DFT results

Crystal	System	Method	Remark	Result
H3PO4-mediated Ge–O bond scission in the GeO2 model cluster GeCl(OH)2-OGeH3 in water	3 added explicit waters, c(etchant) = 1 mol/L, along the associative path	LC-ωPBE-D3(BJ)/SMD//B3LYP-D4	this method missed its lab check	Gibbs free energy of the reactant complex relative to the separated reactants at 25 °C 15.8 kJ/mol; relative Gibbs energy of TS1 (Ge-O formation, 25 °C, separated reactants taken as zero) 25.5 kJ/mol; ΔG(INT1, adduct) at 25 °C relative to separated reactants 11.2 kJ/mol; TS2 free energy referenced to the free reactants (H-transfer step, T = 25 °C) 21.2 kJ/mol; relative free energy at 25 °C of the adduct formed as the second intermediate, with the sum of the isolated reactants set to zero 20.4 kJ/mol; G(product complex) − G(separated reactants) at 25 °C 41.2 kJ/mol
wurtzite GaN	(V_N + Ge_Ga) complex, charge 0, atom: Ge with 3 N at 1.98 Å, part of the defect	r2SCAN meta-GGA	the vacancy's electrons may be shared out unevenly	ground-state q_Bader(Ge) 1.01 e
bare Si(001)-2×1 surface	reaction SnH4(g) → SnH3* + H* (dissociative adsorption) at neighbouring atoms of two dimers in one row (bare Si and bare Si), surface supercell of 2.36 nm²	RPBE//r²SCAN+rVV10	not checked against measurements	adsorption energy before reaction (negative if bound) -0.12 eV
gas-phase abstraction reaction of ZrCl4 with SiCl3 to give ZrCl3 and SiCl4	-	transition-state theory with Eckart tunneling on r²SCAN-D4//ωB97X-D3(BJ)	not checked against measurements	log10 rate constant (cm3 molecule-1 s-1, 100 °C, high-P limit) -18.0; log10 rate constant (cm3 molecule-1 s-1, 200 °C, high-P limit) -17.4; log10 rate constant (cm3 molecule-1 s-1, 300 °C, high-P limit) -16.9; log10 rate constant (cm3 molecule-1 s-1, 400 °C, high-P limit) -16.6
2H-MoTe2	S_Te	r²SCAN+rVV10 with HSE06 band edges	-	only stable charge state 0.00 e
Zr(OEt)4 adsorbed on hydroxylated α-Al2O3(0001), with 15.3 bridging OH per nm²	coverage 0.73 per nm², intact	r²SCAN+rVV10	-	deformation energy of the surface 0.47 eV; adsorbate strain energy (distortion/interaction analysis) 0.69 eV; adsorbate-slab interaction energy, excluding deformation energies -3.12 eV; Ec^nl contribution to E_ads -0.80 eV
amorphous Si3N4 with 4.3 NH2 and 4.3 NH per nm²	N atom (bonded to 3 H, and to Si of the surface; donating an H bond to N) of intact adsorbed NH3, coverage 0.86 per nm²	HSE06 ΔSCF on r²SCAN+rVV10 geometries	its lab check passed, but had no case like this; one small patch, and a learned potential made the glass; the surface is metastable, as it has a lower form	N 1s BE (vs. E_vac of the adsorbate-free surface, one-point calibration to experiment) 404.67 eV; nitrogen 1s core-electron binding energy shift (ΔCEBE) from the same level in the substrate 3.59 eV
the reactant complex of the gas-phase ligand exchange WO2Cl2 + BH3 → WH(O)2Cl + BH2Cl	singlet	PW6B95-D3(BJ)//ωB97X-D3(BJ)	not checked against measurements	ΔH_298 with respect to the isolated reactants -101.0 kJ/mol